Simulation summary

| crystal | symmetry | functional | avg. Bader vol. (Ca) [Å3] | avg. Bader vol. (Ge) [Å3] | avg. Bader vol. (Sb) [Å3] |
|---|---|---|---|---|---|
| Ca₅Ge₂Sb₂ | Cmce | r²SCAN+rVV10 | 15.5 | 39.2 | 50.6 |